DFT results

| formula | space group | method | net spin moment [Bohr magnetons per atom] |
|---|---|---|---|
| Ca5Te3O14 | No. 64 | r²SCAN | 0.00 |